First-principles data

PBEsol run on distorted 1T-NbTe₂, point defect Au(Nb) (site 2 of 2), 1 in 9 finished: substitution energy = 1.91 eV